Simulation summary

Compound; System; Functional; Result
N₂H₄ on unpassivated, bare Cu(111); molecularly adsorbed at 1.14 per nm²; RPBE; shortest bond length between an N atom of the adsorbate and an Cu atom of the surface 2.31 Å
trimethyl(pyrrolidino)silane adsorbed on bare Cu2O(111); molecularly adsorbed at 0.81 per nm²; r2SCAN+rVV10; "shortest bond length between an N atom of the adsorbate and an Cu atom of the surface 1.99 Å; largest change in Si–N bond distance upon adsorption 0.102 Å; largest change in C–N bond distance upon adsorption 0.058 Å"